rhombohedral Zn₂In₂S₅ (#160)
functional: r2SCAN+rVV10
slope of Eg versus pressure: 95.4 meV/GPa
computed ∂Eg/∂(ln V): -5.97 eV
computed direct-gap volume deformation potential aV: -5.97 eV
bulk modulus (K): 62.6 GPa

trigonal GaGeSbSe (#156)
functional: r2SCAN+rVV10
slope of Eg versus pressure: -186 meV/GPa
computed ∂Eg/∂(ln V): 4.24 eV
computed direct-gap volume deformation potential aV: 4.01 eV
bulk modulus (K): 22.9 GPa

orthorhombic K₂TeOF₄ (#63)
functional: r²SCAN
slope of Eg versus pressure: -58.1 meV/GPa
computed ∂Eg/∂(ln V): 1.22 eV
computed direct-gap volume deformation potential aV: 1.41 eV
bulk modulus (K): 21.0 GPa

monoclinic ordered BaSr₁.₅Ca₀.₅MgSi₂O₈ (#6)
functional: r²SCAN
slope of Eg versus pressure: 61.4 meV/GPa
computed ∂Eg/∂(ln V): -6.80 eV
bulk modulus (K): 111 GPa

monoclinic C₆H₄F₂ (difluorobenzene) (#14)
functional: r2SCAN+rVV10
slope of Eg versus pressure: -82.4 meV/GPa
computed ∂Eg/∂(ln V): 0.89 eV
computed direct-gap volume deformation potential aV: 0.60 eV
bulk modulus (K): 10.8 GPa

monoclinic Ba₂V₃F₁₀ (#12)
functional: r2SCAN+U
slope of Eg versus pressure: 56.6 meV/GPa
computed ∂Eg/∂(ln V): -4.01 eV
computed direct-gap volume deformation potential aV: -4.02 eV
normalized volume derivative of the magnetic moment, (V/M)(dM/dV): 0.08
bulk modulus (K): 70.7 GPa

orthorhombic SrLaAsO (#26)
functional: r2SCAN+rVV10
slope of Eg versus pressure: -2.5 meV/GPa
computed ∂Eg/∂(ln V): 0.13 eV
computed direct-gap volume deformation potential aV: 0.13 eV
bulk modulus (K): 53.3 GPa

orthorhombic Ba₂NbMoN₅ (#36)
functional: r²SCAN
slope of Eg versus pressure: 3.3 meV/GPa
computed ∂Eg/∂(ln V): -0.29 eV
computed direct-gap volume deformation potential aV: -0.73 eV
bulk modulus (K): 88.0 GPa

monoclinic KTaS₅ (#14)
functional: r²SCAN
slope of Eg versus pressure: -58.3 meV/GPa
computed ∂Eg/∂(ln V): 1.02 eV
computed direct-gap volume deformation potential aV: 0.55 eV
bulk modulus (K): 17.5 GPa

Fe5Cr(PO4)6 (R3)
functional: r2SCAN+U
slope of Eg versus pressure: 14.6 meV/GPa
computed ∂Eg/∂(ln V): -2.28 eV
computed direct-gap volume deformation potential aV: -2.27 eV
normalized volume derivative of the magnetic moment, (V/M)(dM/dV): 0.05
bulk modulus (K): 156 GPa

monoclinic LaSnTe₃ (#12)
functional: r2SCAN+rVV10
slope of Eg versus pressure: -144 meV/GPa
computed ∂Eg/∂(ln V): 4.83 eV
computed direct-gap volume deformation potential aV: 4.81 eV
bulk modulus (K): 33.6 GPa

Cd(IO3)2 (P212121)
functional: r2SCAN+rVV10
slope of Eg versus pressure: -62.3 meV/GPa
computed ∂Eg/∂(ln V): 2.81 eV
computed direct-gap volume deformation potential aV: 3.05 eV
bulk modulus (K): 45.1 GPa